Computed values

rev-vdW-DF2 run on CH2CNC adsorbed on Ru(10-15) finished: nearest surface Ru distance from adsorbate C = 2.00 Å, longest C-N bond length in the adsorbate = 1.38 Å, adsorbate C–C bond length = 1.43 Å, longest C-H bond length in the adsorbate = 1.10 Å